According to r²SCAN+rVV10, zinc blende GaN doped with 16.7% Nd on the cation sites (stress-free, Ga₄₀Nd₈N₄₈ SQS supercell, one configuration) has a volume per cation site of 25.03 Å³.

At the r²SCAN+rVV10 level, a rutile cell of 8 TiO₂ formula units in which zirconium replaces 1 of the titanium atoms (P1 structure, (110) film constrained to the IrO₂ lattice) (remark: not checked against measurements; for one orientation of the dopants) shows an E(strained) − E(stress-free) of 113.1 meV per formula unit, an average in-plane stress σ_avg (> 0 for tension) of 3.8 GPa, an imposed in-plane lattice strain via the basal cell edge (+ = tensile) of -3.28 % and an in-plane epitaxial strain applied through c (positive for tension) of 5.63 %.

According to ωB97M-V//ωB97X-D3(BJ), the gas-phase dissociative electron attachment e⁻ + MoCl5(NHtBu) → MoCl5 + NHtBu⁻ (remark: not checked against measurements; far from the other functionals; the neutral has a lower form) has a minimum energy thermochemically required for the reaction at 0 K of 0.45 eV.

At the harmonic transition-state theory on optB88-vdW//rev-vdW-DF2 level, the decomposition of chemisorbed or physisorbed CH₃CNCH₃ to surface-bound CH₃NCCH₂ and H on Al/Sc-terminated Al₃Sc(111) (remark: the same calculation in rev-vdW-DF2 missed its lab check on barriers) shows a log10(kf/s⁻¹) at 200 °C of 5.1, a log10(kf/s⁻¹) at 300 °C of 6.4, a log10(kf/s⁻¹) at 400 °C of 7.4 and a base-10 logarithm of the per-site reverse rate constant in s⁻¹ at 300 °C and unit coverages of 5.7.

According to rev-vdW-DF2, the decomposition of chemisorbed or physisorbed TiH(NH₂)Cl to surface-bound TiH(NH₂) and Cl on N/Ti-terminated TiN(100) (remark: this method missed its lab check) has a transition-state energy relative to the adsorbed reactant of 1.27 eV.

According to ωB97M-V//ωB97X-D3(BJ), gaseous ReI3 (name: rhenium triiodide) (remark: not checked against measurements; probably a little low, as the bonds to iodine come out too short) has a vertical EA of 2.55 eV and a vertical photodetachment energy of the anion of 3.33 eV.

At the HSE06 on r²SCAN geometries level, an O atom (bonded to 1 In and 2 Ga; 3.79 Å from the defect) at an O vacancy (charge 0; the missing O was bonded to 3 In and 1 Ga; nearest metals Ga at 1.8 Å, In at 2.0 Å, In at 2.3 Å, In at 2.6 Å and Ga at 3.6 Å) in InGaZnO₄ in the amorphous state (remark: such values missed their lab check; a learned potential made the glass; it may ionize in a larger cell) shows a nuclear quadrupole coupling constant C_Q of ¹⁷O of 5.68 MHz.

At the rev-vdW-DF2//r²SCAN+rVV10 level, the reaction O-H* + Hf(MeCp)2Me(OMe) → O-Hf(MeCp)2(OMe)* + CH4 (Hf(MeCp)2Me(OMe) = methoxo(methyl)bis(methylcyclopentadienyl)hafnium) on Cu₂O(100) with a bridging OH density of 5.6 nm⁻², as a model of the native oxide on Cu (supercell area of 1.43 nm²) (remark: not checked against measurements) shows a reaction energy from the separated reactants to the adsorbed products of -2.24 eV, a reaction energy from the separated reactants to the separated products of -2.04 eV and a desorption energy of the gaseous by-product of 0.19 eV.

At the ωB97X-D3(BJ) level, the reactant complex of the gas-phase reaction MoO2Br2 + C6H5OH → MoO2(OC6H5)Br + HBr (singlet; second reactant: a molecular model of a phenolic hydroxyl; surface modeled: an oxidised carbon mask, or a resist) shows a Mo–Br distance (bond broken in the reaction) of 2.44 Å, a Mo–Br Mayer BO (bond cleaved in the reaction) of 0.94, a H–O distance (bond broken in the reaction) of 0.97 Å, a H–O Mayer BO (bond cleaved in the reaction) of 0.93, a Mo-O internuclear distance for the bond formed in going from reactants to products of 2.50 Å and a Mayer bond order of the Mo–O bond formed in the reaction of 0.16.

At the r²SCAN-D4//ωB97X-D3(BJ) level, the dissociative attachment process e + BH₂F → F + BH₂⁻ in the gas phase (remark: not checked against measurements; a ground state's spin is unsure) shows a minimum energy thermochemically required for the reaction at 0 K of 6.63 eV.

At the RPBE//r²SCAN+rVV10 level, the reaction Br(g) → Br(surface) on initially bare Cu(100), after adsorbing 11.8 Br per nm² (1.01 nm² cell) (remark: r2SCAN+rVV10 missed its lab check; a rebuilt layer, which a real surface needn't reach) shows an average reaction energy from zero to this coverage of -2.07 eV.

At the a collision-limit estimate on ωB97M(2)//PBE0-D3(BJ) level, the gas-phase reaction CoCl2(py) → CoCl2 + pyridine (py: pyridine) (remark: not checked against measurements) shows a common logarithm of an upper bound on the high-pressure-limit rate constant in s⁻¹ at 200 °C of 3.6, a common logarithm of an upper bound on the high-pressure-limit rate constant in s⁻¹ at 300 °C of 6.0 and a common logarithm of an upper bound on the high-pressure-limit rate constant in s⁻¹ at 400 °C of 7.7.

At the one-shot HSE06 on r²SCAN+rVV10 orbitals and geometries level, an isolated slab with 6 metal-atom layers built from bulk P21/c HfO₂ in the (100) orientation (1 HF adsorbed on each surface per 27 Å² cell) (remark: not checked against measurements) shows a surface energy γ (mean of both faces, relative to the crystal and free HF at 0 K) of 0.49 J m-2, a ΔE vs. bulk m-phase (P21/c) and free HF at 0 K of 139.0 meV per cation and a mean HF uptake energy per molecule, relative to the adsorbate-free film (negative if downhill) of -2.266 eV.

According to HSE06, a V_P center in indium phosphide (ground-state configuration in each charge state) has an elastic dipole P at charge +3, Fermi level at the valence band maximum, with Pij = P δij (positive for expansion of the host) of 12.6 eV.

According to scalar-relativistic CCSD(T), the isolated neutral V–Rb diatomic system (lowest state identified, atoms colliding head-on, vs. initial relative kinetic energy) (remark: not checked against measurements) has a r_min(E = 10 eV) of 1.638 Å, a r_min(E = 30 eV) of 1.357 Å, a r_min(E = 100 eV) of 1.059 Å, a r_min(E = 300 eV) of 0.811 Å, a r_min(E = 1000 eV) of 0.565 Å and a r_min(E = 3000 eV) of 0.3898 Å.

According to rev-vdW-DF2 on r²SCAN+rVV10 geometries, one Ne atom in Al₂O₃ in the amorphous state (lowest-energy site in one cell, centered 2.58 Å from the nearest atom of the pristine glass, shortest contact Ne–O 2.65 Å) (remark: not checked against measurements; a learned potential made the glass) has an energy of solution from the gas phase (negative if energetically favourable) of 0.17 eV.